{"formula": "rhombohedral CdGa₄Bi₄Se", "sg": "R3m, No. 160", "xc": "MACE-MPA-0 (machine-learned potential)", "enthalpy of formation [eV per atom]": -0.11}
{"formula": "orthorhombic Ga₂B₃P₅", "sg": "Imm2, No. 44", "xc": "LDA", "remark": "doubtful: it includes the strain energy of another functional's geometry", "enthalpy of formation [eV per atom]": -0.29}
{"formula": "tetragonal InGa₂AlSb₄", "sg": "P-42m, No. 111", "xc": "r2SCAN+D3(BJ)", "remark": "doubtful: it includes the strain energy of another functional's geometry", "enthalpy of formation [eV per atom]": -0.21}
{"formula": "orthorhombic CdZn₃O₄", "sg": "Amm2, No. 38", "xc": "r2SCAN", "enthalpy of formation [eV per atom]": -1.46}